DFT results

With r2SCAN + spin-orbit coupling, we obtain for n-type carriers in calcium titanium sulfide (Pnma) (remark: The undoped crystal's own electrons and holes change the coefficient by 10 μV/K or more up to 10¹⁸ per cm³ at 600 K and up to 10¹⁹ at 900 K, and the second set's often at heavier doping and lower temperature too. Those values hang on the gap, and on giving electrons and holes the same relaxation time. r2SCAN usually makes a gap too narrow. HSE06 gives these bands a gap of 1.00 eV) a Seebeck coefficient S at T = 300 K and doping concentration 1e+18 cm⁻³ of -581 uV/K, a Seebeck coefficient S at T = 300 K and doping concentration 1e+19 cm⁻³ of -384 uV/K, a Seebeck coefficient S at T = 300 K and doping concentration 1e+20 cm⁻³ of -194 uV/K and a Seebeck coefficient S at T = 300 K and doping concentration 1e+21 cm⁻³ of -54 uV/K. Calculations on electrons in Sr6TeSe2S3 (C2/m) with HSE06 + spin-orbit coupling yield a Seebeck coefficient S at T = 300 K and doping concentration 1e+18 cm⁻³ of -488 uV/K, a Seebeck coefficient S at T = 300 K and doping concentration 1e+19 cm⁻³ of -292 uV/K, a Seebeck coefficient S at T = 300 K and doping concentration 1e+20 cm⁻³ of -119 uV/K and a Seebeck coefficient S at T = 300 K and doping concentration 1e+21 cm⁻³ of -25 uV/K. With r2SCAN + spin-orbit coupling, we obtain for hole carriers in Ba5Sb2OSe (P4/mmm) (remark: The undoped crystal's own electrons and holes change the coefficient by 10 μV/K or more up to 10¹⁸ per cm³ at 900 K, and the second set's often at heavier doping and lower temperature too. Those values hang on the gap, and on giving electrons and holes the same relaxation time. r2SCAN usually makes a gap too narrow. HSE06 gives these bands a gap of 0.94 eV) a Seebeck coefficient S at T = 300 K and doping concentration 1e+18 cm⁻³ of 386 uV/K, a Seebeck coefficient S at T = 300 K and doping concentration 1e+19 cm⁻³ of 197 uV/K, a Seebeck coefficient S at T = 300 K and doping concentration 1e+20 cm⁻³ of 47 uV/K and a Seebeck coefficient S at T = 300 K and doping concentration 1e+21 cm⁻³ of 27 uV/K. Calculations on hole carriers in BaPd(SeO3)2 (C2/c) with HSE06 + spin-orbit coupling yield a Seebeck coefficient S at T = 300 K and doping concentration 1e+18 cm⁻³ of 569 uV/K, a Seebeck coefficient S at T = 300 K and doping concentration 1e+19 cm⁻³ of 371 uV/K, a Seebeck coefficient S at T = 300 K and doping concentration 1e+20 cm⁻³ of 183 uV/K and a Seebeck coefficient S at T = 300 K and doping concentration 1e+21 cm⁻³ of 58 uV/K. Calculations on hole carriers in yttrium scandium nitride (Y5ScN6) (C2/m) with r2SCAN + spin-orbit coupling (remark: The undoped crystal's own electrons and holes change the coefficient by 10 μV/K or more up to 10¹⁸ per cm³ at 600 K and up to 10¹⁹ at 900 K, and the second set's often at heavier doping and lower temperature too. Those values, of which some even have their sign reversed, hang on the gap, and on giving electrons and holes the same relaxation time. r2SCAN usually makes a gap too narrow. HSE06 gives these bands a gap of 1.05 eV) yield a Seebeck coefficient S at T = 300 K and doping concentration 1e+18 cm⁻³ of 506 uV/K, a Seebeck coefficient S at T = 300 K and doping concentration 1e+19 cm⁻³ of 313 uV/K, a Seebeck coefficient S at T = 300 K and doping concentration 1e+20 cm⁻³ of 146 uV/K and a Seebeck coefficient S at T = 300 K and doping concentration 1e+21 cm⁻³ of 43 uV/K. With HSE06 + spin-orbit coupling, we obtain for hole carriers in calcium copper zinc phosphide (Ca4Cu3Zn2P5) (P63/mmc) a Seebeck coefficient S at T = 300 K and doping concentration 1e+18 cm⁻³ of 425 uV/K, a Seebeck coefficient S at T = 300 K and doping concentration 1e+19 cm⁻³ of 232 uV/K and a Seebeck coefficient S at T = 300 K and doping concentration 1e+20 cm⁻³ of 59 uV/K. Calculations on n-type carriers in ZnSbF7 (Imma) with r2SCAN + spin-orbit coupling yield a Seebeck coefficient S at T = 300 K and doping concentration 1e+18 cm⁻³ of -453 uV/K, a Seebeck coefficient S at T = 300 K and doping concentration 1e+19 cm⁻³ of -260 uV/K, a Seebeck coefficient S at T = 300 K and doping concentration 1e+20 cm⁻³ of -97 uV/K and a Seebeck coefficient S at T = 300 K and doping concentration 1e+21 cm⁻³ of -24 uV/K. With r2SCAN + spin-orbit coupling, we obtain for n-type carriers in yttrium bismuth oxide (Y3BiO3) (C2/m) (remark: The undoped crystal's own electrons and holes change the coefficient by 10 μV/K or more up to 10¹⁹ per cm³ at 600 K and up to 10²⁰ at 900 K, and the second set's often at heavier doping and lower temperature too. Those values, of which some even have their sign reversed, hang on the gap, and on giving electrons and holes the same relaxation time. r2SCAN usually makes a gap too narrow. HSE06 gives these bands a gap of 0.70 eV) a Seebeck coefficient S at T = 300 K and doping concentration 1e+18 cm⁻³ of -664 uV/K, a Seebeck coefficient S at T = 300 K and doping concentration 1e+19 cm⁻³ of -468 uV/K, a Seebeck coefficient S at T = 300 K and doping concentration 1e+20 cm⁻³ of -273 uV/K and a Seebeck coefficient S at T = 300 K and doping concentration 1e+21 cm⁻³ of -97 uV/K. With r2SCAN + spin-orbit coupling, we obtain for n-type carriers in double perovskite Ca2MgTeO6 a Seebeck coefficient S at T = 300 K and doping concentration 1e+18 cm⁻³ of -423 uV/K, a Seebeck coefficient S at T = 300 K and doping concentration 1e+19 cm⁻³ of -231 uV/K and a Seebeck coefficient S at T = 300 K and doping concentration 1e+20 cm⁻³ of -80 uV/K. With r2SCAN + spin-orbit coupling, we obtain for holes in Sn6SiO8 (P63mc) a Seebeck coefficient S at T = 300 K and doping concentration 1e+18 cm⁻³ of 736 uV/K, a Seebeck coefficient S at T = 300 K and doping concentration 1e+19 cm⁻³ of 538 uV/K, a Seebeck coefficient S at T = 300 K and doping concentration 1e+20 cm⁻³ of 339 uV/K and a Seebeck coefficient S at T = 300 K and doping concentration 1e+21 cm⁻³ of 134 uV/K. With HSE06 + spin-orbit coupling, we obtain for holes in Na3Sn2ClF6 (R-3c) a Seebeck coefficient S at T = 300 K and doping concentration 1e+18 cm⁻³ of 682 uV/K, a Seebeck coefficient S at T = 300 K and doping concentration 1e+19 cm⁻³ of 483 uV/K, a Seebeck coefficient S at T = 300 K and doping concentration 1e+20 cm⁻³ of 286 uV/K and a Seebeck coefficient S at T = 300 K and doping concentration 1e+21 cm⁻³ of 99 uV/K. With r2SCAN + spin-orbit coupling, we obtain for n-type carriers in Cu2CdSiTeSe3 (Cm) (remark: The undoped crystal's own electrons and holes change the coefficient by 10 μV/K or more up to 10¹⁸ per cm³ at 900 K, and the second set's often at heavier doping and lower temperature too. Those values hang on the gap, and on giving electrons and holes the same relaxation time. r2SCAN usually makes a gap too narrow. HSE06 gives these bands a gap of 1.28 eV) a Seebeck coefficient S at T = 300 K and doping concentration 1e+18 cm⁻³ of -216 uV/K, a Seebeck coefficient S at T = 300 K and doping concentration 1e+19 cm⁻³ of -76 uV/K and a Seebeck coefficient S at T = 300 K and doping concentration 1e+20 cm⁻³ of -43 uV/K. Calculations on hole carriers in RuAsTe (P21/c) with r2SCAN + spin-orbit coupling (remark: The undoped crystal's own electrons and holes change the coefficient by 10 μV/K or more up to 10¹⁹ per cm³ at 900 K, and the second set's often at heavier doping and lower temperature too. Those values hang on the gap, and on giving electrons and holes the same relaxation time. r2SCAN usually makes a gap too narrow. HSE06 gives these bands a gap of 1.60 eV) yield a Seebeck coefficient S at T = 300 K and doping concentration 1e+18 cm⁻³ of 545 uV/K, a Seebeck coefficient S at T = 300 K and doping concentration 1e+19 cm⁻³ of 355 uV/K, a Seebeck coefficient S at T = 300 K and doping concentration 1e+20 cm⁻³ of 212 uV/K and a Seebeck coefficient S at T = 300 K and doping concentration 1e+21 cm⁻³ of 116 uV/K. With r2SCAN + spin-orbit coupling, we obtain for hole carriers in barium cadmium germanide (BaCd2Ge2) (I4/mmm) (remark: The undoped crystal's own electrons and holes change the coefficient by 10 μV/K or more up to 10²¹ per cm³ at 300 K, up to 10²¹ at 600 K and up to 10²¹ at 900 K, and the second set's often at heavier doping and lower temperature too. Those values, of which some even have their sign reversed, hang on the overlap, and on giving electrons and holes the same relaxation time. r2SCAN can close a real gap) a Seebeck coefficient S at T = 300 K and doping concentration 1e+18 cm⁻³ of 2 uV/K, a Seebeck coefficient S at T = 300 K and doping concentration 1e+19 cm⁻³ of 2 uV/K, a Seebeck coefficient S at T = 300 K and doping concentration 1e+20 cm⁻³ of 4 uV/K and a Seebeck coefficient S at T = 300 K and doping concentration 1e+21 cm⁻³ of 7 uV/K. Calculations on n-type carriers in cubic potassium cesium antimonide with HSE06 + spin-orbit coupling yield a Seebeck coefficient S at T = 300 K and doping concentration 1e+18 cm⁻³ of -265 uV/K, a Seebeck coefficient S at T = 300 K and doping concentration 1e+19 cm⁻³ of -106 uV/K and a Seebeck coefficient S at T = 300 K and doping concentration 1e+20 cm⁻³ of -80 uV/K. With r2SCAN + spin-orbit coupling, we obtain for holes in KNaSO4 (P3m1) (remark: The holes are so heavy that they may hop rather than move in bands, which the calculation assumes) a Seebeck coefficient S at T = 300 K and doping concentration 1e+18 cm⁻³ of 813 uV/K, a Seebeck coefficient S at T = 300 K and doping concentration 1e+19 cm⁻³ of 615 uV/K, a Seebeck coefficient S at T = 300 K and doping concentration 1e+20 cm⁻³ of 416 uV/K and a Seebeck coefficient S at T = 300 K and doping concentration 1e+21 cm⁻³ of 216 uV/K. With HSE06 + spin-orbit coupling, we obtain for holes in TaN (I41md) a Seebeck coefficient S at T = 300 K and doping concentration 1e+18 cm⁻³ of 325 uV/K, a Seebeck coefficient S at T = 300 K and doping concentration 1e+19 cm⁻³ of 147 uV/K and a Seebeck coefficient S at T = 300 K and doping concentration 1e+20 cm⁻³ of 43 uV/K. With HSE06 + spin-orbit coupling, we obtain for hole carriers in tungsten molybdenum sulfide (W3MoS8) (P-6m2) a Seebeck coefficient S at T = 300 K and doping concentration 1e+18 cm⁻³ of 434 uV/K, a Seebeck coefficient S at T = 300 K and doping concentration 1e+19 cm⁻³ of 240 uV/K, a Seebeck coefficient S at T = 300 K and doping concentration 1e+20 cm⁻³ of 81 uV/K and a Seebeck coefficient S at T = 300 K and doping concentration 1e+21 cm⁻³ of 38 uV/K. Calculations on electrons in Bi2TeO6 (Cmce) with r2SCAN + spin-orbit coupling yield a Seebeck coefficient S at T = 300 K and doping concentration 1e+18 cm⁻³ of -393 uV/K, a Seebeck coefficient S at T = 300 K and doping concentration 1e+19 cm⁻³ of -204 uV/K, a Seebeck coefficient S at T = 300 K and doping concentration 1e+20 cm⁻³ of -65 uV/K and a Seebeck coefficient S at T = 300 K and doping concentration 1e+21 cm⁻³ of -29 uV/K. Calculations on hole carriers in Ca-Rh-In compound CaRhIn4 (Pmma) with HSE06 + spin-orbit coupling yield a Seebeck coefficient S at T = 300 K and doping concentration 1e+18 cm⁻³ of 1 uV/K, a Seebeck coefficient S at T = 300 K and doping concentration 1e+19 cm⁻³ of 1 uV/K, a Seebeck coefficient S at T = 300 K and doping concentration 1e+20 cm⁻³ of 1 uV/K and a Seebeck coefficient S at T = 300 K and doping concentration 1e+21 cm⁻³ of -1 uV/K. Calculations on n-type carriers in Ba2CaB6O12 (R-3c) with r2SCAN + spin-orbit coupling yield a Seebeck coefficient S at T = 300 K and doping concentration 1e+18 cm⁻³ of -422 uV/K, a Seebeck coefficient S at T = 300 K and doping concentration 1e+19 cm⁻³ of -230 uV/K and a Seebeck coefficient S at T = 300 K and doping concentration 1e+20 cm⁻³ of -78 uV/K. With HSE06 + spin-orbit coupling, we obtain for holes in Ag2Ti4O9 (C2/m) a Seebeck coefficient S at T = 300 K and doping concentration 1e+18 cm⁻³ of 700 uV/K, a Seebeck coefficient S at T = 300 K and doping concentration 1e+19 cm⁻³ of 502 uV/K, a Seebeck coefficient S at T = 300 K and doping concentration 1e+20 cm⁻³ of 303 uV/K and a Seebeck coefficient S at T = 300 K and doping concentration 1e+21 cm⁻³ of 102 uV/K. Calculations on electrons in Ba3YIrO6 (R-3c) with r2SCAN + spin-orbit coupling yield a Seebeck coefficient S at T = 300 K and doping concentration 1e+18 cm⁻³ of -626 uV/K, a Seebeck coefficient S at T = 300 K and doping concentration 1e+19 cm⁻³ of -428 uV/K, a Seebeck coefficient S at T = 300 K and doping concentration 1e+20 cm⁻³ of -233 uV/K and a Seebeck coefficient S at T = 300 K and doping concentration 1e+21 cm⁻³ of -84 uV/K. With HSE06 + spin-orbit coupling, we obtain for n-type carriers in bismuth tantalate (Pnc2) a Seebeck coefficient S at T = 300 K and doping concentration 1e+18 cm⁻³ of -641 uV/K, a Seebeck coefficient S at T = 300 K and doping concentration 1e+19 cm⁻³ of -444 uV/K, a Seebeck coefficient S at T = 300 K and doping concentration 1e+20 cm⁻³ of -252 uV/K and a Seebeck coefficient S at T = 300 K and doping concentration 1e+21 cm⁻³ of -88 uV/K. Calculations on n-type carriers in silver bismuth tin selenide (Ag3Bi3SnSe8) (R-3m) with r2SCAN + spin-orbit coupling (remark: The undoped crystal's own electrons and holes change the coefficient by 10 μV/K or more up to 10¹⁹ per cm³ at 300 K, up to 10²⁰ at 600 K and up to 10²⁰ at 900 K, and the second set's often at heavier doping and lower temperature too. Those values, of which some even have their sign reversed, hang on the gap, and on giving electrons and holes the same relaxation time. r2SCAN usually makes a gap too narrow. HSE06 gives these bands a gap of 0.45 eV) yield a Seebeck coefficient S at T = 300 K and doping concentration 1e+18 cm⁻³ of 81 uV/K, a Seebeck coefficient S at T = 300 K and doping concentration 1e+19 cm⁻³ of -143 uV/K, a Seebeck coefficient S at T = 300 K and doping concentration 1e+20 cm⁻³ of -70 uV/K and a Seebeck coefficient S at T = 300 K and doping concentration 1e+21 cm⁻³ of -28 uV/K. With r2SCAN + spin-orbit coupling, we obtain for hole carriers in scheelite lanthanum niobate a Seebeck coefficient S at T = 300 K and doping concentration 1e+18 cm⁻³ of 777 uV/K, a Seebeck coefficient S at T = 300 K and doping concentration 1e+19 cm⁻³ of 579 uV/K, a Seebeck coefficient S at T = 300 K and doping concentration 1e+20 cm⁻³ of 381 uV/K and a Seebeck coefficient S at T = 300 K and doping concentration 1e+21 cm⁻³ of 186 uV/K. Calculations on n-type carriers in Tl4GeS4 (Cc) with HSE06 + spin-orbit coupling yield a Seebeck coefficient S at T = 300 K and doping concentration 1e+18 cm⁻³ of -558 uV/K, a Seebeck coefficient S at T = 300 K and doping concentration 1e+19 cm⁻³ of -362 uV/K, a Seebeck coefficient S at T = 300 K and doping concentration 1e+20 cm⁻³ of -185 uV/K and a Seebeck coefficient S at T = 300 K and doping concentration 1e+21 cm⁻³ of -61 uV/K. Calculations on hole carriers in Zn4SeS3 (P-43m) with r2SCAN + spin-orbit coupling yield a Seebeck coefficient S at T = 300 K and doping concentration 1e+18 cm⁻³ of 536 uV/K, a Seebeck coefficient S at T = 300 K and doping concentration 1e+19 cm⁻³ of 341 uV/K, a Seebeck coefficient S at T = 300 K and doping concentration 1e+20 cm⁻³ of 168 uV/K and a Seebeck coefficient S at T = 300 K and doping concentration 1e+21 cm⁻³ of 66 uV/K. With HSE06 + spin-orbit coupling, we obtain for hole carriers in Ba3CaGe2O8 (P-3m1) (remark: The holes are so heavy that they may hop rather than move in bands, which the calculation assumes) a Seebeck coefficient S at T = 300 K and doping concentration 1e+18 cm⁻³ of 767 uV/K, a Seebeck coefficient S at T = 300 K and doping concentration 1e+19 cm⁻³ of 569 uV/K, a Seebeck coefficient S at T = 300 K and doping concentration 1e+20 cm⁻³ of 371 uV/K and a Seebeck coefficient S at T = 300 K and doping concentration 1e+21 cm⁻³ of 178 uV/K. With HSE06 + spin-orbit coupling, we obtain for electrons in LaSb3O9 (Cmcm) a Seebeck coefficient S at T = 300 K and doping concentration 1e+18 cm⁻³ of -364 uV/K, a Seebeck coefficient S at T = 300 K and doping concentration 1e+19 cm⁻³ of -177 uV/K and a Seebeck coefficient S at T = 300 K and doping concentration 1e+20 cm⁻³ of -52 uV/K. With HSE06 + spin-orbit coupling, we obtain for holes in GaAsO4 (C2221) (remark: The holes are so heavy that they may hop rather than move in bands, which the calculation assumes) a Seebeck coefficient S at T = 300 K and doping concentration 1e+18 cm⁻³ of 746 uV/K, a Seebeck coefficient S at T = 300 K and doping concentration 1e+19 cm⁻³ of 548 uV/K, a Seebeck coefficient S at T = 300 K and doping concentration 1e+20 cm⁻³ of 354 uV/K and a Seebeck coefficient S at T = 300 K and doping concentration 1e+21 cm⁻³ of 180 uV/K. Calculations on n-type carriers in CsCl-type rhodium aluminide with r2SCAN + spin-orbit coupling (remark: The undoped crystal's own electrons and holes change the coefficient by 10 μV/K or more up to 10²¹ per cm³ at 300 K, up to 10²¹ at 600 K and up to 10²¹ at 900 K, and the second set's often at heavier doping and lower temperature too. Those values hang on the overlap, and on giving electrons and holes the same relaxation time. HSE06 gives these bands no gap) yield a Seebeck coefficient S at T = 300 K and doping concentration 1e+18 cm⁻³ of -3 uV/K, a Seebeck coefficient S at T = 300 K and doping concentration 1e+19 cm⁻³ of -3 uV/K, a Seebeck coefficient S at T = 300 K and doping concentration 1e+20 cm⁻³ of -3 uV/K and a Seebeck coefficient S at T = 300 K and doping concentration 1e+21 cm⁻³ of -4 uV/K.